First-principles data

| crystal | space group | method | computed band gap [eV] |
|---|---|---|---|
| RbCuPdS5 | P21/m | DD-r²SCANH with spin-orbit coupling | 2.1 |